Calculated properties

Sc2CF2 in P-3m1 by r²SCAN, of the electrons alone, at long wavelengths => refraction index 2.532, double refraction 0.978
ScCo3O6 in C2/m by r²SCAN, of the electrons alone, at long wavelengths => refraction index 2.561, double refraction 0.460
LiBiSe2 in R-3m by r²SCAN, of the electrons alone, at long wavelengths => refraction index 3.254, double refraction 0.609
Al2Lu3F15 in P-1 by r²SCAN, of the electrons alone, at long wavelengths => refraction index 1.422, double refraction 0.007
TaPmO4 in P2/c by r²SCAN, of the electrons alone, at long wavelengths => refraction index 2.080, double refraction 0.109
PbBaF4 in P4/mmm by r²SCAN, of the electrons alone, at long wavelengths => refraction index 1.641, double refraction 0.020
Ag3In(CN)6 in P-31m by r²SCAN, of the electrons alone, at long wavelengths => refraction index 1.748, double refraction 0.008
AlCo4LiO8 in F-43m by r²SCAN, of the electrons alone, at long wavelengths => refraction index 2.409, double refraction 0.000
InPtPa in F-43m by r²SCAN, of the electrons alone => refraction index 6.503, double refraction 0.000
Nb9O25P in C2 by r²SCAN, of the electrons alone, at long wavelengths => refraction index 2.222, double refraction 0.004
Mg2CaN2 in P-3m1 by r²SCAN, of the electrons alone, at long wavelengths => refraction index 2.276, double refraction 0.095
CaZnS4C4N4 in I-4 by r²SCAN, of the electrons alone, at long wavelengths => refraction index 1.770, double refraction 0.416